Relaxed structures from a DFT study of Mo at the coincidence interface of Cu(111) with N-terminated TiN(111)

They can include metastable forms and reference structures, such as a clean host or a free molecule. Learned potentials proposed many of the starting structures, and made any amorphous part.

A periodic cell (Cu83MoN36Ti27), relaxed in r2SCAN with the first 30 atoms held:
147
Lattice="7.5849 4.3791 0 -7.5849 4.3791 0 0 0 22.9093" pbc="T T T"
Ti -0.851 1.461 18.439
Ti -3.37 2.925 18.439
Ti 1.687 2.925 18.439
Ti -5.907 4.39 18.439
Ti -0.851 4.391 18.439
Ti 4.206 4.391 18.439
Ti -3.379 5.839 18.439
Ti 1.677 5.84 18.439
Ti -0.841 7.304 18.439
N -5.062 2.926 19.383
N -0.005 2.925 19.383
N 5.052 2.926 19.383
N -0.005 0.006 19.515
N -2.533 1.466 19.525
N 2.523 1.466 19.525
N -2.533 4.385 19.515
N 2.523 4.385 19.515
N -0.005 5.845 19.525
Cu -1.255 0.756 21.129
Cu -2.557 2.927 21.129
Cu 2.499 2.927 21.129
Cu -6.315 5.093 21.129
Cu -3.784 5.135 21.129
Cu -1.259 5.093 21.129
Cu 1.273 5.135 21.129
Cu 3.798 5.093 21.129
Cu -0.029 7.306 21.129
Cu -5.062 2.926 21.278
Cu -0.005 2.925 21.278
Cu 5.052 2.926 21.278
Cu -1.372 2.191 0.301
Cu 1.173 2.179 0.317
Cu 3.685 2.194 0.299
Cu -5.146 4.394 0.31
Cu -2.624 4.381 0.265
Cu -0.089 4.393 0.31
Cu 2.434 4.381 0.264
Cu 4.966 4.394 0.309
Cu 7.489 4.381 0.263
Cu -1.352 6.558 0.317
Cu 1.157 6.572 0.303
Cu 3.703 6.561 0.317
Cu -1.452 3.651 2.348
Cu 3.604 3.653 2.349
Cu -0.187 1.453 2.356
Cu 2.344 1.461 2.366
Cu 1.083 3.65 2.355
Cu 6.139 3.649 2.354
Cu -3.974 3.652 2.355
Cu -2.716 5.835 2.351
Cu -0.182 5.837 2.369
Cu 2.343 5.834 2.355
Cu 4.872 5.838 2.367
Cu 1.075 8.033 2.351
Cu 0.995 0.73 4.417
Cu -2.802 2.919 4.405
Cu -0.269 2.917 4.407
Cu 2.257 2.919 4.409
Cu 4.782 2.92 4.408
Cu -4.066 5.11 4.41
Cu -1.535 5.106 4.409
Cu 0.999 5.102 4.414
Cu 3.524 5.105 4.42
Cu 6.047 5.103 4.412
Cu -0.272 7.295 4.406
Cu 2.257 7.299 4.409
Cu -1.626 2.186 6.445
Cu -2.894 4.377 6.446
Cu 0.902 6.557 6.449
Cu 0.912 2.192 6.476
Cu 3.422 2.189 6.466
Cu -5.409 4.38 6.482
Cu -0.348 4.374 6.471
Cu 2.176 4.365 6.472
Cu 4.7 4.371 6.494
Cu 7.234 4.37 6.452
Cu -1.63 6.57 6.457
Cu 3.437 6.563 6.467
Cu -0.454 1.443 8.472
Cu -4.21 3.631 8.54
Cu -1.727 3.649 8.475
Cu -2.991 5.834 8.491
Cu -0.483 5.848 8.516
Cu 2.075 5.826 8.489
Cu 4.612 5.847 8.543
Cu 0.833 7.988 8.503
Cu 2.05 1.471 8.582
Cu 3.335 3.614 8.564
Cu 5.912 3.647 8.552
Cu 0.849 3.65 8.577
Cu -0.585 2.895 10.418
Cu 0.635 0.607 10.49
Cu 4.598 2.89 10.505
Cu -4.335 5.091 10.515
Cu -1.845 5.056 10.527
Cu 3.246 5.093 10.496
Cu 0.664 5.193 10.503
Cu 2.067 7.283 10.506
Cu 5.747 5.104 10.561
Cu -0.522 7.264 10.739
Cu -3.044 2.891 10.78
Mo 1.875 2.906 11.151
N -2.475 1.456 12.302
N 0.095 2.916 12.252
N -7.538 4.388 12.298
N -2.475 4.382 12.297
N 2.613 4.393 12.261
N -4.966 5.82 12.273
N 0.05 5.832 12.295
N -5.006 2.921 12.362
N -2.49 7.301 12.369
Ti -1.573 2.92 13.3
Ti 5.945 4.388 13.325
Ti -1.64 5.832 13.312
Ti 0.899 7.301 13.301
Ti 0.89 1.43 13.383
Ti 3.459 2.922 13.444
Ti -4.182 4.411 13.368
Ti 0.886 4.407 13.378
Ti 3.401 5.806 13.36
N -0.807 1.46 14.663
N -3.32 2.921 14.664
N 1.72 2.922 14.664
N -5.867 4.37 14.675
N -0.808 4.385 14.66
N 4.261 4.392 14.686
N -3.322 5.831 14.686
N 1.717 5.85 14.673
N -0.804 7.3 14.668
Ti -2.497 1.46 15.886
Ti -5.037 2.923 15.891
Ti 0.037 2.922 15.9
Ti -7.55 4.389 15.883
Ti -2.496 4.385 15.886
Ti 2.55 4.377 15.913
Ti -5.036 5.847 15.914
Ti 0.033 5.836 15.881
Ti -2.512 7.301 15.892
N 0.856 1.462 17.125
N -1.673 2.924 17.113
N 3.387 2.924 17.128
N -4.195 4.381 17.115
N 0.855 4.387 17.123
N 5.919 4.385 17.117
N -1.666 5.843 17.117
N 3.39 5.846 17.115
N 0.856 7.302 17.116

A periodic cell (Cu83MoN36Ti27), relaxed in r2SCAN with the first 30 atoms held:
147
Lattice="7.5849 4.3791 0 -7.5849 4.3791 0 0 0 22.9093" pbc="T T T"
Ti -0.851 1.461 18.439
Ti -3.37 2.925 18.439
Ti 1.687 2.925 18.439
Ti -5.907 4.39 18.439
Ti -0.851 4.391 18.439
Ti 4.206 4.391 18.439
Ti -3.379 5.839 18.439
Ti 1.677 5.84 18.439
Ti -0.841 7.304 18.439
N -5.062 2.926 19.383
N -0.005 2.925 19.383
N 5.052 2.926 19.383
N -0.005 0.006 19.515
N -2.533 1.466 19.525
N 2.523 1.466 19.525
N -2.533 4.385 19.515
N 2.523 4.385 19.515
N -0.005 5.845 19.525
Cu -1.255 0.756 21.129
Cu -2.557 2.927 21.129
Cu 2.499 2.927 21.129
Cu -6.315 5.093 21.129
Cu -3.784 5.135 21.129
Cu -1.259 5.093 21.129
Cu 1.273 5.135 21.129
Cu 3.798 5.093 21.129
Cu -0.029 7.306 21.129
Cu -5.062 2.926 21.278
Cu -0.005 2.925 21.278
Cu 5.052 2.926 21.278
Cu -1.285 2.196 0.309
Cu 1.258 2.18 0.311
Cu 3.764 2.197 0.308
Cu -5.06 4.395 0.311
Cu -2.54 4.383 0.266
Cu -0.008 4.396 0.311
Cu 2.519 4.386 0.266
Cu 5.052 4.394 0.311
Cu 7.572 4.383 0.266
Cu -1.269 6.564 0.312
Cu 1.24 6.569 0.308
Cu 3.786 6.564 0.312
Cu 1.252 3.656 2.348
Cu -2.554 5.843 2.35
Cu 1.245 8.029 2.35
Cu -2.538 1.469 2.362
Cu -0.018 1.458 2.36
Cu 2.512 1.462 2.371
Cu -3.806 3.655 2.365
Cu -1.286 3.658 2.358
Cu 3.775 3.658 2.358
Cu 6.307 3.655 2.365
Cu -0.019 5.846 2.372
Cu 2.512 5.841 2.358
Cu -1.278 0.741 4.426
Cu -2.541 2.928 4.425
Cu -0.02 2.926 4.406
Cu 2.511 2.925 4.406
Cu 5.033 2.929 4.425
Cu -6.338 5.098 4.406
Cu -3.815 5.118 4.426
Cu -1.299 5.127 4.405
Cu 1.245 5.118 4.407
Cu 3.79 5.125 4.401
Cu -0.018 7.301 4.426
Cu 2.509 7.299 4.426
Cu 1.24 2.164 6.442
Cu -0.053 4.402 6.441
Cu 2.536 4.404 6.423
Cu -3.802 2.2 6.482
Cu -1.284 2.2 6.498
Cu 3.752 2.199 6.494
Cu -5.083 4.377 6.486
Cu -2.565 4.392 6.474
Cu 5.046 4.397 6.483
Cu 7.561 4.373 6.474
Cu -1.298 6.577 6.486
Cu 1.232 6.562 6.495
Cu -3.81 3.653 8.544
Mo 1.248 3.662 8.505
Cu 3.794 3.666 8.546
Cu 6.303 3.655 8.543
Cu -2.57 5.834 8.543
Cu 2.513 5.868 8.544
Cu 1.227 8.039 8.547
Cu -0.051 1.428 8.551
Cu -1.332 3.663 8.553
Cu -5.078 5.807 8.596
Cu 5.023 5.84 8.592
Cu -0.055 5.871 8.599
Cu -0.034 2.912 10.537
Cu 5.03 2.909 10.501
Cu 2.493 7.3 10.502
Cu 1.206 0.745 10.646
Cu -3.834 5.068 10.649
Cu -1.317 5.113 10.641
Cu 3.721 5.108 10.641
Cu -2.554 2.896 10.655
Cu 2.514 2.884 10.676
Cu 1.188 5.088 10.689
Cu 6.252 5.082 10.652
Cu -0.021 7.306 10.655
N 0 0.006 12.253
N 2.53 1.462 12.265
N -2.531 4.386 12.251
N 2.525 4.384 12.275
N 0.001 5.84 12.277
N 5.055 5.836 12.256
N -5.056 2.923 12.397
N -0.001 2.924 12.424
N 5.054 2.923 12.395
Ti 0.844 1.457 13.345
Ti -1.694 2.923 13.33
Ti 3.364 2.925 13.341
Ti -4.213 4.392 13.343
Ti 5.902 4.388 13.347
Ti -1.682 5.838 13.334
Ti 3.373 5.836 13.34
Ti 0.838 7.304 13.338
Ti 0.846 4.391 13.372
N -0.847 1.462 14.665
N -3.37 2.925 14.663
N 1.686 2.923 14.67
N -5.902 4.385 14.662
N -0.849 4.385 14.667
N 4.212 4.385 14.665
N -3.372 5.841 14.664
N 1.685 5.845 14.666
N -0.843 7.304 14.661
Ti 0 0.004 15.89
Ti -2.531 1.466 15.889
Ti 2.526 1.464 15.894
Ti -5.06 2.924 15.891
Ti -0.004 2.921 15.895
Ti 5.054 2.924 15.89
Ti -2.53 4.384 15.891
Ti 2.528 4.385 15.895
Ti -0.004 5.847 15.892
N 0.84 1.464 17.119
N -1.691 2.925 17.119
N 3.367 2.925 17.119
N -4.215 4.386 17.118
N 0.84 4.386 17.118
N 5.897 4.386 17.117
N -1.689 5.843 17.118
N 3.37 5.844 17.119
N 0.837 7.304 17.119

A periodic cell (Cu83MoN36Ti27, net moment 1.5 μB), relaxed in r2SCAN with the first 30 atoms held:
147
Lattice="7.5849 4.3791 0 -7.5849 4.3791 0 0 0 22.9093" pbc="T T T"
Ti -0.851 1.461 18.439
Ti -3.37 2.925 18.439
Ti 1.687 2.925 18.439
Ti -5.907 4.39 18.439
Ti -0.851 4.391 18.439
Ti 4.206 4.391 18.439
Ti -3.379 5.839 18.439
Ti 1.677 5.84 18.439
Ti -0.841 7.304 18.439
N -5.062 2.926 19.383
N -0.005 2.925 19.383
N 5.052 2.926 19.383
N -0.005 0.006 19.515
N -2.533 1.466 19.525
N 2.523 1.466 19.525
N -2.533 4.385 19.515
N 2.523 4.385 19.515
N -0.005 5.845 19.525
Cu -1.255 0.756 21.129
Cu -2.557 2.927 21.129
Cu 2.499 2.927 21.129
Cu -6.315 5.093 21.129
Cu -3.784 5.135 21.129
Cu -1.259 5.093 21.129
Cu 1.273 5.135 21.129
Cu 3.798 5.093 21.129
Cu -0.029 7.306 21.129
Cu -5.062 2.926 21.278
Cu -0.005 2.925 21.278
Cu 5.052 2.926 21.278
Cu -0.007 0.009 0.265
Cu -1.284 2.2 0.309
Cu 1.262 2.189 0.309
Cu 3.773 2.199 0.312
Cu -5.056 4.401 0.311
Cu -2.536 4.388 0.265
Cu 0 4.399 0.307
Cu 2.522 4.389 0.265
Cu 5.055 4.399 0.311
Cu -1.265 6.568 0.312
Cu 1.244 6.579 0.311
Cu 3.791 6.566 0.312
Cu -2.533 1.475 2.367
Cu -0.009 1.468 2.353
Cu 2.518 1.475 2.368
Cu -6.331 3.665 2.359
Cu -3.796 3.664 2.359
Cu -1.275 3.666 2.353
Cu 1.262 3.665 2.353
Cu 3.782 3.666 2.359
Cu 6.318 3.664 2.358
Cu -2.538 5.848 2.359
Cu -0.008 5.85 2.368
Cu 2.52 5.849 2.36
Cu -1.267 0.748 4.417
Cu 1.255 0.748 4.416
Cu -5.063 2.937 4.423
Cu -2.533 2.94 4.416
Cu -0.006 2.937 4.406
Cu 2.521 2.94 4.417
Cu 5.05 2.938 4.42
Cu -3.807 5.132 4.413
Cu -1.271 5.124 4.418
Cu 1.26 5.124 4.416
Cu 3.796 5.132 4.412
Cu -0.006 7.306 4.412
Cu -2.558 4.412 6.45
Cu 2.546 4.412 6.45
Cu -0.006 8.75 6.45
Cu -3.787 2.214 6.483
Cu -1.273 2.209 6.468
Cu 1.258 2.207 6.469
Cu 3.775 2.216 6.484
Cu -5.074 4.406 6.484
Cu -0.005 4.4 6.469
Cu 5.063 4.404 6.484
Cu -1.272 6.575 6.483
Cu 1.256 6.575 6.484
Cu -0.009 1.426 8.479
Cu -3.813 3.688 8.535
Cu -1.313 3.696 8.479
Cu 1.303 3.691 8.48
Cu 3.804 3.697 8.537
Cu -2.57 5.857 8.537
Cu 2.547 5.859 8.534
Cu -1.253 8.016 8.537
Cu 1.248 8.024 8.536
Cu -2.515 1.487 8.585
Cu 2.503 1.491 8.587
Cu -0.009 5.835 8.586
Cu -5.063 2.933 10.5
Mo -0.006 2.933 10.524
Cu 5.05 2.933 10.502
Cu -2.574 2.949 10.616
Cu 2.581 2.956 10.618
Cu -6.321 5.081 10.616
Cu 1.289 5.149 10.613
Cu 6.302 5.062 10.617
Cu -1.32 5.163 10.617
Cu -3.834 5.123 10.655
Cu 3.802 5.153 10.656
Cu 0.01 7.285 10.655
N -2.531 1.461 12.273
N 2.529 1.467 12.274
N -2.531 4.396 12.265
N 2.535 4.381 12.266
N 7.574 4.38 12.264
N -0.005 5.847 12.274
N -5.059 2.925 12.397
N -0.003 2.926 12.373
N 5.054 2.925 12.399
Ti 3.364 2.925 13.338
Ti -4.213 4.39 13.346
Ti 5.897 4.391 13.337
Ti -1.685 5.843 13.338
Ti 3.37 5.842 13.348
Ti 0.836 7.308 13.346
Ti 0.864 1.422 13.372
Ti -1.739 2.927 13.373
Ti 0.867 4.431 13.369
N -0.846 1.467 14.661
N -3.373 2.925 14.664
N 1.68 2.925 14.662
N -5.903 4.387 14.664
N -0.844 4.384 14.661
N 4.209 4.387 14.67
N -3.375 5.843 14.67
N 1.681 5.844 14.665
N -0.844 7.305 14.67
Ti -0.01 0.013 15.89
Ti -2.522 1.464 15.89
Ti 2.521 1.473 15.891
Ti -5.059 2.927 15.883
Ti -0.003 2.926 15.895
Ti 5.052 2.925 15.891
Ti -2.523 4.387 15.89
Ti 2.521 4.377 15.89
Ti -0.009 5.837 15.89
N 0.84 1.465 17.119
N -1.692 2.925 17.119
N 3.368 2.925 17.12
N -4.218 4.386 17.116
N 0.84 4.387 17.119
N 5.895 4.385 17.12
N -1.689 5.847 17.12
N 3.367 5.844 17.116
N 0.838 7.304 17.115

A periodic cell (Cu83MoN36Ti27), relaxed in r2SCAN with the first 30 atoms held:
147
Lattice="7.5849 4.3791 0 -7.5849 4.3791 0 0 0 22.9093" pbc="T T T"
Ti -0.851 1.461 18.439
Ti -3.37 2.925 18.439
Ti 1.687 2.925 18.439
Ti -5.907 4.39 18.439
Ti -0.851 4.391 18.439
Ti 4.206 4.391 18.439
Ti -3.379 5.839 18.439
Ti 1.677 5.84 18.439
Ti -0.841 7.304 18.439
N -5.062 2.926 19.383
N -0.005 2.925 19.383
N 5.052 2.926 19.383
N -0.005 0.006 19.515
N -2.533 1.466 19.525
N 2.523 1.466 19.525
N -2.533 4.385 19.515
N 2.523 4.385 19.515
N -0.005 5.845 19.525
Cu -1.255 0.756 21.129
Cu -2.557 2.927 21.129
Cu 2.499 2.927 21.129
Cu -6.315 5.093 21.129
Cu -3.784 5.135 21.129
Cu -1.259 5.093 21.129
Cu 1.273 5.135 21.129
Cu 3.798 5.093 21.129
Cu -0.029 7.306 21.129
Cu -5.062 2.926 21.278
Cu -0.005 2.925 21.278
Cu 5.052 2.926 21.278
Cu -0.003 0.007 0.266
Cu -1.282 2.192 0.312
Cu 1.262 2.185 0.312
Cu 3.776 2.196 0.311
Cu -5.056 4.393 0.312
Cu -2.537 4.386 0.265
Cu 0.003 4.396 0.312
Cu 2.523 4.38 0.265
Cu 5.055 4.396 0.312
Cu -1.264 6.561 0.312
Cu 1.244 6.575 0.312
Cu 3.794 6.564 0.312
Cu -2.534 1.465 2.379
Cu -0.008 1.463 2.362
Cu 2.523 1.466 2.365
Cu -6.328 3.655 2.362
Cu -3.794 3.654 2.361
Cu -1.277 3.661 2.35
Cu 1.262 3.657 2.36
Cu 3.787 3.658 2.362
Cu 6.326 3.659 2.35
Cu -2.533 5.841 2.362
Cu -0.005 5.845 2.38
Cu 2.522 5.834 2.351
Cu -1.261 0.739 4.428
Cu 1.262 0.737 4.413
Cu -2.532 2.93 4.427
Cu -0.015 2.936 4.408
Cu 2.527 2.928 4.411
Cu 5.069 2.935 4.408
Cu -3.793 5.116 4.412
Cu -1.271 5.118 4.428
Cu 1.264 5.112 4.427
Cu 3.79 5.111 4.429
Cu 0.002 7.311 4.427
Cu 2.528 7.29 4.408
Cu 0.005 0.012 6.484
Cu -1.277 2.201 6.487
Cu 1.242 2.209 6.452
Cu 3.809 2.209 6.452
Cu -5.057 4.364 6.452
Cu -2.538 4.39 6.484
Cu -0.01 4.394 6.486
Cu 2.526 4.378 6.484
Cu 5.064 4.393 6.487
Cu -1.256 6.58 6.486
Cu 1.26 6.566 6.486
Cu 3.792 6.564 6.488
Cu -1.272 3.664 8.548
Cu 1.255 3.69 8.547
Cu 6.326 3.654 8.548
Cu -2.5 5.834 8.549
Cu 2.519 5.837 8.548
Cu 1.233 8.011 8.547
Cu -2.533 1.466 8.579
Cu -0.045 1.453 8.552
Mo 2.522 1.465 8.561
Cu -3.764 3.627 8.552
Cu 3.8 3.695 8.553
Cu -0.005 5.844 8.579
Cu -5.065 2.948 10.498
Cu 0.018 2.916 10.498
Cu 5.035 2.911 10.499
Cu -2.485 2.912 10.643
Cu -1.261 5.122 10.644
Cu 1.247 5.118 10.642
Cu 6.279 5.08 10.642
Cu 3.774 5.163 10.643
Cu -0.002 7.292 10.644
Cu 1.222 0.742 10.691
Cu 2.548 2.952 10.692
Cu -3.789 5.081 10.692
N -0.002 0.009 12.255
N -2.531 1.464 12.271
N 2.526 1.464 12.291
N -2.534 4.384 12.256
N 2.528 4.383 12.255
N -0.002 5.844 12.265
N -5.056 2.924 12.397
N -0.004 2.923 12.398
N 5.054 2.927 12.398
Ti -1.695 2.926 13.339
Ti 0.842 4.388 13.332
Ti 5.901 4.392 13.341
Ti -1.687 5.842 13.332
Ti 3.371 5.839 13.34
Ti 0.837 7.305 13.331
Ti 0.843 1.463 13.355
Ti 3.365 2.925 13.355
Ti -4.215 4.389 13.357
N -0.85 1.465 14.664
N -3.372 2.923 14.665
N 1.682 2.927 14.667
N -5.904 4.383 14.667
N -0.848 4.388 14.661
N 4.212 4.388 14.664
N -3.373 5.844 14.667
N 1.68 5.841 14.66
N -0.842 7.304 14.661
Ti -0.003 0.007 15.889
Ti -2.532 1.465 15.892
Ti 2.525 1.465 15.896
Ti -5.062 2.925 15.893
Ti -0.002 2.925 15.892
Ti 5.053 2.924 15.892
Ti -2.532 4.386 15.89
Ti 2.524 4.384 15.89
Ti -0.003 5.844 15.891
N 0.84 1.464 17.12
N -1.692 2.925 17.117
N 3.365 2.925 17.119
N -4.217 4.386 17.12
N 0.839 4.388 17.118
N 5.896 4.387 17.117
N -1.688 5.843 17.118
N 3.369 5.843 17.118
N 0.836 7.304 17.118

A slab (Cu84MoN36Ti27, net moment 0.8 μB), relaxed in r2SCAN with the first 30 atoms held:
148
Lattice="7.5849 4.3791 0 -7.5849 4.3791 0 0 0 34.14" pbc="T T F"
Ti -0.851 1.46 12.562
Ti -3.37 2.925 12.562
Ti 1.687 2.925 12.562
Ti -5.908 4.39 12.562
Ti -0.851 4.39 12.562
Ti 4.206 4.39 12.562
Ti -3.38 5.839 12.562
Ti 1.677 5.839 12.562
Ti -0.842 7.304 12.562
N -5.062 2.925 13.506
N -0.005 2.925 13.506
N 5.052 2.925 13.506
N -0.005 0.006 13.638
N -2.534 1.465 13.649
N 2.523 1.465 13.649
N -2.534 4.385 13.638
N 2.523 4.385 13.638
N -0.005 5.844 13.649
Cu -1.256 0.756 15.253
Cu -2.558 2.927 15.253
Cu 2.499 2.927 15.253
Cu -6.316 5.093 15.253
Cu -3.784 5.134 15.253
Cu -1.259 5.093 15.253
Cu 1.273 5.135 15.253
Cu 3.798 5.093 15.253
Cu -0.029 7.306 15.253
Cu -5.062 2.925 15.401
Cu -0.005 2.925 15.401
Cu 5.052 2.925 15.401
Mo 1.682 2.925 5.463
N 2.497 1.512 6.333
N 0.049 2.924 6.333
N 2.498 4.338 6.333
N 0.017 0.041 6.517
N -2.538 1.473 6.484
N -5.051 2.925 6.485
N 5.011 2.924 6.518
N -2.538 4.376 6.484
N 0.017 5.808 6.517
Ti -1.697 2.925 7.343
Ti -4.214 4.377 7.346
Ti 5.891 4.392 7.314
Ti -1.694 5.836 7.314
Ti 3.371 5.851 7.346
Ti 0.847 7.304 7.315
Ti 0.791 1.382 7.555
Ti 3.463 2.924 7.556
Ti 0.791 4.466 7.554
N -0.855 1.47 8.793
N -3.374 2.925 8.764
N 1.682 2.925 8.824
N -5.895 4.382 8.794
N -0.855 4.379 8.794
N 4.208 4.395 8.794
N -3.377 5.833 8.794
N 1.69 5.847 8.794
N -0.846 7.304 8.822
Ti 2.516 1.479 10.044
Ti 0.013 2.924 10.042
Ti 5.056 2.924 10.007
Ti -2.519 4.407 9.969
Ti 2.516 4.37 10.044
Ti 7.579 4.38 10.006
Ti -0.006 5.847 10.005
Ti 5.066 5.821 9.969
Ti 2.497 7.303 9.972
N 0.835 1.46 11.247
N -1.698 2.924 11.223
N 3.372 2.924 11.246
N -4.213 4.377 11.223
N 0.835 4.389 11.247
N 5.892 4.389 11.246
N -1.692 5.838 11.246
N 3.372 5.851 11.223
N 0.844 7.303 11.246
Cu -0.004 0.009 17.307
Cu -2.532 4.388 17.307
Cu 2.524 4.388 17.307
Cu -3.791 2.188 17.353
Cu -1.281 2.198 17.353
Cu 1.266 2.188 17.353
Cu 3.776 2.199 17.353
Cu -5.054 4.399 17.352
Cu 0.003 4.399 17.353
Cu 5.059 4.399 17.353
Cu -1.262 6.567 17.353
Cu 1.248 6.578 17.353
Cu -2.532 1.471 19.423
Cu -0.005 1.466 19.408
Cu 2.525 1.471 19.422
Cu -6.327 3.663 19.408
Cu -3.791 3.662 19.407
Cu -1.271 3.663 19.407
Cu 1.266 3.662 19.408
Cu 3.785 3.664 19.408
Cu 6.322 3.662 19.407
Cu -2.533 5.845 19.408
Cu 2.524 5.845 19.408
Cu -0.004 5.85 19.423
Cu -1.265 0.744 21.479
Cu 1.262 0.744 21.48
Cu -5.058 2.934 21.47
Cu -2.529 2.935 21.479
Cu -0.001 2.934 21.471
Cu 2.527 2.935 21.479
Cu 5.056 2.934 21.47
Cu -3.793 5.123 21.48
Cu -1.267 5.123 21.479
Cu 1.264 5.123 21.479
Cu 3.79 5.123 21.48
Cu -0.001 7.314 21.479
Cu -0.001 0.016 23.544
Cu -3.794 2.206 23.542
Cu -1.264 2.206 23.542
Cu 1.263 2.206 23.542
Cu 3.793 2.206 23.542
Cu -5.058 4.395 23.542
Cu -2.53 4.395 23.544
Cu -0.001 4.395 23.542
Cu 2.527 4.395 23.544
Cu 5.056 4.395 23.542
Cu -1.266 6.585 23.542
Cu 1.264 6.586 23.542
Cu -2.526 1.479 25.601
Cu 0.002 1.479 25.602
Cu 2.531 1.479 25.601
Cu -6.318 3.669 25.602
Cu -3.79 3.669 25.603
Cu -1.262 3.669 25.602
Cu 1.266 3.669 25.602
Cu 3.795 3.669 25.602
Cu 6.323 3.669 25.602
Cu -2.526 5.858 25.602
Cu 0.002 5.859 25.601
Cu 2.531 5.858 25.602
Cu -1.263 0.749 27.643
Cu 1.265 0.749 27.643
Cu -5.055 2.939 27.643
Cu -2.527 2.939 27.643
Cu 0.001 2.939 27.643
Cu 2.529 2.939 27.643
Cu 5.058 2.939 27.644
Cu -3.792 5.128 27.643
Cu -1.263 5.128 27.643
Cu 1.265 5.128 27.643
Cu 3.793 5.128 27.643
Cu 0.001 7.318 27.643

A slab (Cu84MoN36Ti27), relaxed in r2SCAN with the first 30 atoms held:
148
Lattice="7.5849 4.3791 0 -7.5849 4.3791 0 0 0 34.14" pbc="T T F"
Ti -0.851 1.46 12.562
Ti -3.37 2.925 12.562
Ti 1.687 2.925 12.562
Ti -5.908 4.39 12.562
Ti -0.851 4.39 12.562
Ti 4.206 4.39 12.562
Ti -3.38 5.839 12.562
Ti 1.677 5.839 12.562
Ti -0.842 7.304 12.562
N -5.062 2.925 13.506
N -0.005 2.925 13.506
N 5.052 2.925 13.506
N -0.005 0.006 13.638
N -2.534 1.465 13.649
N 2.523 1.465 13.649
N -2.534 4.385 13.638
N 2.523 4.385 13.638
N -0.005 5.844 13.649
Cu -1.256 0.756 15.253
Cu -2.558 2.927 15.253
Cu 2.499 2.927 15.253
Cu -6.316 5.093 15.253
Cu -3.784 5.134 15.253
Cu -1.259 5.093 15.253
Cu 1.273 5.135 15.253
Cu 3.798 5.093 15.253
Cu -0.029 7.306 15.253
Cu -5.062 2.925 15.401
Cu -0.005 2.925 15.401
Cu 5.052 2.925 15.401
Mo -1.691 2.924 5.433
N -2.507 1.512 6.3
N -0.058 2.925 6.301
N -2.507 4.338 6.299
N -0.016 0.024 6.487
N 2.518 1.456 6.495
N -5.04 2.925 6.488
N 5.062 2.925 6.495
N 2.518 4.393 6.495
N -0.016 5.825 6.487
Ti 0.838 7.304 7.324
Ti 0.862 1.431 7.364
Ti 3.366 2.925 7.353
Ti 5.912 4.346 7.365
Ti -4.261 4.389 7.366
Ti 0.862 4.419 7.365
Ti 3.324 5.84 7.366
Ti -1.673 5.883 7.366
Ti -1.69 2.925 7.789
N -0.844 1.456 8.822
N -3.385 2.925 8.823
N 1.664 2.925 8.781
N -5.905 4.386 8.76
N -0.844 4.394 8.823
N 4.217 4.4 8.781
N -3.368 5.828 8.78
N 1.68 5.843 8.759
N -0.848 7.304 8.759
Ti -0.013 0.018 9.995
Ti 2.532 1.478 10
Ti -5.045 2.924 9.996
Ti 0.022 2.924 10.047
Ti 5.036 2.924 10
Ti -2.547 4.407 10.048
Ti 2.532 4.37 9.999
Ti -0.013 5.83 9.995
Ti 5.038 5.821 10.048
N 0.844 1.456 11.241
N -1.69 2.924 11.246
N 3.366 2.924 11.239
N -4.23 4.385 11.241
N 0.843 4.393 11.241
N 5.9 4.375 11.241
N 3.356 5.843 11.241
N -1.684 5.853 11.241
N 0.837 7.303 11.226
Cu -0.005 0.007 17.307
Cu -2.533 4.386 17.306
Cu 2.524 4.386 17.307
Cu -1.281 2.197 17.353
Cu 1.266 2.186 17.353
Cu 3.776 2.196 17.353
Cu -5.054 4.397 17.353
Cu 0.002 4.397 17.353
Cu 5.059 4.397 17.353
Cu -1.263 6.565 17.354
Cu 1.247 6.576 17.353
Cu 3.794 6.565 17.353
Cu -2.533 1.468 19.422
Cu -0.006 1.463 19.408
Cu 2.523 1.468 19.422
Cu -6.329 3.66 19.407
Cu -3.792 3.659 19.408
Cu -1.272 3.66 19.407
Cu 1.264 3.659 19.407
Cu 3.784 3.66 19.407
Cu 6.321 3.658 19.407
Cu -2.534 5.842 19.408
Cu -0.005 5.847 19.422
Cu 2.522 5.842 19.408
Cu -1.266 0.739 21.479
Cu 1.26 0.739 21.479
Cu -5.059 2.929 21.47
Cu -2.531 2.93 21.479
Cu -0.003 2.929 21.47
Cu 2.526 2.93 21.479
Cu 5.054 2.929 21.47
Cu -3.795 5.118 21.479
Cu -1.268 5.118 21.479
Cu 1.262 5.118 21.479
Cu 3.788 5.118 21.479
Cu -0.003 7.309 21.479
Cu -0.003 0.01 23.543
Cu -3.796 2.2 23.542
Cu -1.266 2.2 23.541
Cu 1.261 2.2 23.541
Cu 3.79 2.2 23.541
Cu -5.059 4.389 23.542
Cu -2.531 4.389 23.543
Cu -0.003 4.389 23.542
Cu 2.525 4.389 23.543
Cu 5.054 4.389 23.541
Cu -1.268 6.579 23.542
Cu 1.262 6.58 23.541
Cu -2.528 1.472 25.601
Cu 0 1.472 25.602
Cu 2.528 1.472 25.601
Cu -6.32 3.662 25.602
Cu -3.792 3.662 25.602
Cu -1.264 3.662 25.602
Cu 1.264 3.662 25.602
Cu 3.793 3.662 25.602
Cu 6.321 3.662 25.602
Cu -2.528 5.851 25.602
Cu 0 5.852 25.601
Cu 2.528 5.851 25.602
Cu -1.266 0.742 27.643
Cu 1.263 0.742 27.643
Cu -5.058 2.931 27.643
Cu -2.53 2.931 27.642
Cu -0.001 2.931 27.643
Cu 2.527 2.931 27.643
Cu 5.055 2.931 27.643
Cu -3.794 5.121 27.642
Cu -1.266 5.121 27.642
Cu 1.263 5.121 27.642
Cu 3.791 5.121 27.643
Cu -0.001 7.31 27.643
